Simulation summary

As measured, LiGe (I41/a) has a density of 3.75 g/cm³. Calculations on LiGe in I4$_{1}$/a with DFT (PBEsol) yield a density of 3.93 g/cm³ and a DOS at the Fermi level of 0.13 per eV per atom. With HSE06 hybrid DFT, we obtain for KCuTe in P6$_{3}$/mmc a calculated smallest valence-to-conduction band separation at the same k-point of 1.66 eV. Calculations on Ti$_{2}$CSb in P6$_{3}$/mmc with r2SCAN meta-GGA yield a magnetization M of 0.00 μB/atom. Calculations on CaYCdTl in F-43m with phonons alone in r2SCAN, at 300 K yield an electron λ$_{mfp}$ (300 K, r2SCAN) of 13.1 nm. Calculations on Ta3Ni4P4 in Pm with r2SCAN meta-GGA yield an average volume per atom of 13.4 Å3/atom. Measurements on Cs2Sn2O3 (orthorhombic, Pnma) find a density of 4.84 g/cm³. Calculations on Cs$_{2}$Sn$_{2}$O$_{3}$ in R-3m with r2SCAN meta-GGA yield a density of 4.97 g/cm³, an energy relative to the most stable decomposition products of 22 meV/atom and an atomization energy per atom of 3.88 eV per atom. With linear response in PBEsol, we obtain for LuScS$_{2}$ in P6$_{3}$/mmc an EPC constant λ of 0.24. With HSE06 hybrid DFT, we obtain for Na2UO4 in Pbam a calculated smallest valence-to-conduction band separation at the same k-point of 3.87 eV. With DFT-LDA, we obtain for Ca2MgN in R-3m a magnetization M of 0.00 μB/atom. Calculations on NaBi2 in P4/mmm with r2SCAN+rVV10 yield an average volume per atom of 30.1 Å3/atom. Calculations on orthorhombic TlPSe2S in Immm, no. 71 (start: r²SCAN) with GW (G0W0 from r2SCAN) yield a calculated band gap of 2.25 eV. With r2SCAN's bands with HSE06's correction to the gap (with spin-orbit coupling), we obtain for Li$_{2}$ThN$_{2}$ in P-3m1 (temperature: 300, carriers: holes, doping: 19) a calculated E$_{g}$ (with SOC) of 3.19 eV. With r2SCAN+rVV10, we obtain for RbK3Br4 in Pm-3m a density of 2.98 g/cm³, an energy relative to the most stable decomposition products of 8 meV/atom and an atomization energy per atom of 3.16 eV per atom. Calculations on Zr3Po3Cl14 in P2 with HSE06+D3 yield a formation energy from the elements of -1.58 eV per atom. With r2SCAN+rVV10, we obtain for Ga$_{3}$Te$_{4}$Cl in Cm a DOS effective mass of electrons m$_{de}$ of 0.55 m₀, a m*$_{e}$ along the lightest axis of 0.18 m₀, a heaviest principal electron mass of 0.90 m₀, a splitting between the lowest and next conduction bands at the conduction band minimum of 0.70 eV, a density of states effective mass of holes m$_{dh}$ of 1.40 m₀ and a hole effective mass in the lightest direction of 0.25 m₀. With r2SCAN's bands fitted to HSE06's (with spin-orbit coupling), we obtain for RbAuS in Cmcm (temperature: 300, bands: hse06, carriers: holes, doping: 19) an E$_{g}$ used (HSE06+SOC) of 2.84 eV.